DFT results

compound	method	remark	reaction threshold energy from thermochemistry at 0 K [eV]
the gas-phase dissociative ionization e⁻ + MoCpCl(CO)2 → MoCp(CO)2⁺ + Cl + 2 e⁻	r2SCAN-D4//ωB97X-D3(BJ)	not checked against measurements; a ground state's spin is unsure	11.01
the gas-phase dissociative electron attachment e⁻ + B(SiH3)Cl2 → BCl2 + SiH3⁻	r2SCAN-D4//ωB97X-D3(BJ)	not checked against measurements	2.08